Simulation summary

Formula, Symmetry, Functional, Transverse speed of sound in a polycrystal [km/s], Elastic Debye temperature [K]
monoclinic Ta2PtGe2, No. 12, DFT-PBEsol, 1.709, 227.1